{"compound": "cesium thallium vanadium selenide Cs2TlVSe4", "space_group": "I-42m", "system": "(100) surface, 12.7 Å thick", "method": "DFT (PBEsol)", "ionization energy [eV]": 5.27}
{"compound": "(010)-oriented Ba2PdPH surface", "space_group": "P21/m", "system": "4.4 Å thick", "method": "HSE06 hybrid DFT", "ionization energy [eV]": 3.06}